Computed values

At the DFT (r2SCAN) level, monoclinic Ta$_6$W (C2/m) (+1.5% biaxial strain parallel to (010)) shows a volume per atom of 18 Å^3/atom. At the PBEsol+SOC level, trigonal Gd$_2$CN$_2$O$_2$ (P-3m1) (+1.5% (0001) biaxial strain, out-of-plane dimension fixed) shows a magnetic moment of 2.0 Bohr magnetons per atom. According to DFT (r2SCAN), Pt3Ir2PdNi6 (Pmm2) has a density of states within about 0.4 eV of the Fermi energy of 1.118 states/eV per atom, a spin polarization near the Fermi level of -46.11 % and a largest atomic spin magnetic moment of 0.879 μB. According to hybrid DFT (HSE06), trigonal Cd$_7$BeS$_6$Se$_2$ (P3m1) has a computed smallest direct gap of 1.704 eV. At the optPBE-vdW level, hexagonal Sn$_2$Se (P6$_3$/mmc) (remark: doubtful) shows a density of states within about 0.2 eV of the Fermi energy of 0.447 states/eV per atom. At the DFT (LDA) level, ZnAlPSe (R3m) shows a computed smallest direct gap of 1.821 eV. At the DFT (r2SCAN) level, cubic MnRuPt$_6$ (Fm-3m) (remark: doubtful: it includes the strain energy of another functional's geometry) shows a formation enthalpy of -0.3 eV atom⁻¹. At the DFT (r2SCAN) level, Zr2IrNi3Si4 (P-4m2) shows a volume per atom of 14 Å^3/atom. According to MVS, tetragonal Cr$_2$MoAg$_{12}$ (I4/m) has a density of states within about 0.4 eV of the Fermi energy of 0.496 states/eV per atom, a spin polarization near the Fermi level of 21.94 % and a largest atomic spin magnetic moment of 4.012 μB. According to MS1, tetragonal Gd$_4$MnFe$_3$Si$_4$ (I-42m) (remark: doubtful) has a magnetic moment of 2.7 Bohr magnetons per atom. According to MACE-MPA-0 (machine-learned potential), cubic CsCoO$_2$ (Fd-3m) has a volume per atom of 20 Å^3/atom. At the DFT-PBEsol level, orthorhombic KAuS$_2$ (Cmcm) shows an electron effective mass of 0.54 m_e. According to TPSS, tetragonal Bi$_2$AsSeCl (I-4m2) has a volume per atom of 28 Å^3/atom. According to r2SCAN+D3(BJ), tetragonal EuOBr (P4/nmm) (uniaxial ε_[001] = +2.4%, ε$_⊥$ = 0) has a density of states within about 0.2 eV of the Fermi energy of 0.450 states/eV per atom, a spin polarization near the Fermi level of 99.94 %, a largest atomic spin magnetic moment of 5.935 μB, an elastic strain energy of 0.470 meV/atom and a uniaxial stress σ (positive in tension) of 0.489 GPa. At the HSE12s level, monoclinic Cs$_2$CdPH (P2$_1$/m) shows a computed smallest direct gap of 2.252 eV and a median optical transition energy of 4.565 eV. According to vdW-DF-cx, monoclinic C$_{10}$H$_{24}$N$_2$NiO$_6$ (C2) (under 4 GPa pressure) has a magnetic moment of 0.0 Bohr magnetons per atom. According to N12, rock-salt BeO has a compression modulus of 256 GPa. As measured, BeO (wurtzite, P63mc) has a bulk modulus of 224.4 GPa (298 K, adiabatic, Hill average from single-crystal constants, ultrasonic pulse). At the hybrid DFT (HSE06) level, tetragonal MgSc$_2$Ir (P4/mmm) shows a density of states within about 0.2 eV of the Fermi energy of 0.316 states/eV per atom and a Fermi velocity averaged over the Fermi surface of 7.468 10⁵ m/s. According to DFT (r2SCAN), triclinic Ga$_2$AlB$_2$As$_5$ (P1) has an orientationally averaged effective hole mass (harmonic average) of 0.205 m_e and a relative energy vs. the Cm ordering with 42% heteroatomic pairs of -2.669 meV/atom. At the DFT (r2SCAN) level, monoclinic Sc$_5$Co (C2/m) shows a density of states within about 0.2 eV of the Fermi energy of 1.206 states/eV per atom. According to DFT (r2SCAN), monoclinic NiAgCu$_6$ (P2/m) (under 2.5 GPa pressure) has a unit-cell parameter a of 4.399 Å, a cell length b of 2.599 Å, a cell parameter along the c axis of 8.480 Å, a volumetric mass density of 9.564 g/cm^3, an average nearest-neighbour interatomic distance of 2.491 Å and a shortest center-to-vertex distance in the Cu coordination polyhedron of 2.446 Å. According to DFT-PBEsol, monoclinic Ag$_2$CO$_3$ (P2$_1$/m) has an electron effective mass of 0.78 m_e. At the HSE12s level, monoclinic SnHfSSe$_3$ (Pm) shows a computed smallest direct gap of 1.341 eV. According to r2SCAN+rVV10, MnSn2O2Cl2 (C2/m) (spins parallel) has a volume per atom of 20 Å^3/atom. At the DFT-PBEsol level, Cr4CoRh (F-43m) shows a formation enthalpy of 0.1 eV atom⁻¹. According to r2SCAN+D3(BJ), C13H10N4S5 (C2) (at 2 GPa) has a unit-cell parameter a of 19.29 Å, a cell length b of 5.485 Å, a cell parameter along the c axis of 6.638 Å, a volumetric mass density of 1.825 g/cm^3, an average nearest-neighbour interatomic distance of 1.232 Å and a shortest center-to-vertex distance in the N coordination polyhedron of 1.020 Å. According to AM05, TiW5Al2 (P-4m2) has a density of states within about 0.2 eV of the Fermi energy of 0.454 states/eV per atom. According to PET-OMat-S (machine-learned potential), tetragonal AgZnTe$_2$ (I-42d) (remark: without LO-TO splitting) has a highest-frequency Γ mode without LO–TO splitting of 165 cm^-1. According to DD-PBE0, tetragonal Sr$_5$Bi$_2$OTe (P4/mmm) (under 3 GPa pressure) has a computed energy gap of 1.1 eV. At the DFT (LDA) level, Hf2Si2CGe3 (Cmm2) (remark: doubtful: it includes the strain energy of another functional's geometry) shows a formation enthalpy of 0.1 eV atom⁻¹. According to SOGGA, Cu2AuAl (P4/mmm) (on the lattice of Pd2AuAl) has a c$_{44}$ of 57.44 GPa. According to hybrid DFT (HSE06), rhombohedral RbCrSe$_2$ (R-3m) (up-down-up-down spin configuration) has a magnetic moment of 0.0 Bohr magnetons per atom.